First-principles data

| Crystal | Symmetry | Functional | Result |
|---|---|---|---|
| BeCl2 | #198 | PBE0 | electronic permittivity 2.79; lowest optical vibration at Γ 69 cm⁻¹; highest vibration at Γ, with the longitudinal shift 775 cm⁻¹ |
| YNbO4 | P2/c | r2SCAN | electronic permittivity 4.55; lowest optical vibration at Γ 138 cm⁻¹; highest vibration at Γ, with the longitudinal shift 842 cm⁻¹; lowest polar vibration 182 cm⁻¹; static birefringence 0.89 |